Computed values

Task: estimate the HSE result for BaLaNb$_2$O$_3$N$_3$ in P1, No. 1.
Answer: calculated band gap 1.94 eV

Q: What does HSE give for Sr2RuPbC24H24Cl8 in P-1?
A: The calculated band gap is 1.77 eV.